First-principles data

According to PBE, LaMnPd in Pnma, #62 has a maximum site-projected spin moment of 3.810 μB. At the HSE06+D3(BJ) level, NbVBr6 in P-31m, #162 shows a maximum site-projected spin moment of 2.505 μB. At the HSEsol level, Ba2CoZnO2S2 in P3m1, #156 (+3.6% biaxial strain in (0001), no Poisson relaxation) shows a maximum site-projected spin moment of 2.607 μB. According to HSE06, VSnSe4 in C2/m, #12 has a maximum site-projected spin moment of 1.753 μB.